Computed values

compound  symmetry  system  theory  remark  computed min. direct gap [eV]
AlGaIn2O6  No. 146  -  PBE0@PBE  -  4.657
Al3P2As  I-4m2  -  PBE0  -  3.283
WMo3S8  Pmm2  -1% biaxial strain in the (010) plane  GFN1-xTB (tight binding)  doubtful: it relaxed to a cell whose proportions differ from the given one's by over 8%  1.371
Al5As6In  No. 25  -  PBEsol  -  1.174